Computed values

r2SCAN run on Ga2SbP in I-42d finished: average frequency weighted by the Ga partial VDOS = 170 cm^-1, average frequency weighted by the Sb partial VDOS = 136 cm^-1, average frequency weighted by the P partial VDOS = 303 cm^-1